Chevrel-phase YMo6S8 / r2SCAN / share of sunlight that a flat surface absorbs 60 % / transmittance of daylight through a film 200 nm thick 0.0 % / ratio of the second-greatest to the greatest of the three principal plasma energies 0.47 / reflectance at 555 nm 46 % / plasmonic quality −ε1/ε2 at 555 nm 0.00 / contrast of the reflectance between polarisations at 555 nm 2 points
Hg3TiTcO3F7 (#7) / r2SCAN / magnetic moment 0.00 μB per atom
Cs2AgCl (P4/mmm) / r2SCAN / magnetic moment 0.00 μB per atom
La3LuSe6 (#58) / r2SCAN+rVV10 / lowest optical vibration at Γ 34 cm⁻¹ / highest vibration at Γ, with the longitudinal shift 238 cm⁻¹
PbPtI6 (#148) / optB86b-vdW / volume 36.9 Å³ per atom
Rb2GaCl7 (#11) / HSE06 / volume 33.9 Å³ per atom
LaMgSiAs (#164) / PBEsol / phonon-limited resistivity at 300 K along the best direction 23.65 μΩ cm / ratio of the highest to the lowest resistivity by direction 9.38 / phonon-limited resistivity at 77 K by Ziman's formula 3.93 μΩ cm / rise of the phonon-limited resistivity with temperature at 300 K 0.39 % per K / Drude lifetime of the electrons at 300 K 12.4 fs / plasma energy in PBEsol 3.42 eV
LaAuGeH (#164) / r2SCAN / plasma energy in r2SCAN 3.36 eV / resistivity at 300 K of a square wire 8 nm wide in r2SCAN 96.7 μΩ cm / phonon-limited resistivity at 77 K by Ziman's formula in r2SCAN 17.32 μΩ cm / rise of the phonon-limited resistivity with temperature at 300 K in r2SCAN 0.35 % per K / Drude lifetime of the electrons at 300 K in r2SCAN 5.5 fs / ratio of the highest to the lowest resistivity by direction in r2SCAN 1.73